{"compound": "orthorhombic SrSnO3", "space_group": "Pnma", "system": "at 2.5 GPa", "method": "WC", "remark": "doubtful: it includes the strain energy of another functional's geometry", "enthalpy difference with respect to the Pm-3m structure [meV per atom]": -61.76}
{"compound": "Br3CsHg", "space_group": "I4/mcm", "system": "at 0.5 GPa", "method": "r²SCAN", "remark": "doubtful: it includes the strain energy of another functional's geometry", "enthalpy difference with respect to the Pm-3m structure [meV per atom]": -0.70}
{"compound": "O3PbSn", "space_group": "P4mm", "system": "at 4 GPa", "method": "MS2", "remark": "doubtful: it includes the strain energy of another functional's geometry", "enthalpy difference with respect to the Pm-3m structure [meV per atom]": -16.52}
{"compound": "AlS3Y", "space_group": "R-3c", "system": "at 2.5 GPa", "method": "DFT-LDA", "remark": "doubtful: it includes the strain energy of another functional's geometry", "enthalpy difference with respect to the Pm-3m structure [meV per atom]": -343.9}
{"compound": "rhombohedral BaTiO3", "space_group": "R3m", "system": "at 4 GPa", "method": "GGA-PBE", "enthalpy difference with respect to the Pm-3m structure [meV per atom]": -6.64}
{"compound": "O3SrZr", "space_group": "P4mm", "system": "at 5 GPa", "method": "GGA-PBEsol", "enthalpy difference with respect to the Pm-3m structure [meV per atom]": -4.55}
{"compound": "rhombohedral perovskite AlLaO3", "system": "at 9 GPa", "method": "BLYP", "enthalpy difference with respect to the Pm-3m structure [meV per atom]": -4.33}
{"compound": "L12 Fe3Pd", "space_group": "Pm-3m", "system": "at 3 GPa, started as P4/mmm", "method": "MEAM (force field)", "enthalpy difference with respect to the Pm-3m structure [meV per atom]": 0.00}
{"compound": "body-centered cubic Sn", "system": "at 0.5 GPa", "method": "WC+SOC", "remark": "doubtful: it includes the strain energy of another functional's geometry", "enthalpy difference with respect to the Pm-3m structure [meV per atom]": -26.50}
{"compound": "Si", "space_group": "C2/m", "system": "at 10 GPa", "method": "PET-MAD-S 1.6 (machine-learned potential)", "remark": "doubtful", "enthalpy difference with respect to the Pm-3m structure [meV per atom]": 1.23}
{"compound": "Te", "space_group": "P3_221", "system": "at 4 GPa", "method": "AM05", "remark": "doubtful", "enthalpy difference with respect to the Pm-3m structure [meV per atom]": -15.14}
{"compound": "SrNbO3", "space_group": "Cmcm", "system": "at 5 GPa", "method": "PET-OMat-S (machine-learned potential)", "enthalpy difference with respect to the Pm-3m structure [meV per atom]": 89.65}
{"compound": "cubic BaO3Zr", "space_group": "Pm-3m", "system": "at 8 GPa, started as P4mm", "method": "GGA-PBEsol", "enthalpy difference with respect to the Pm-3m structure [meV per atom]": 0.00}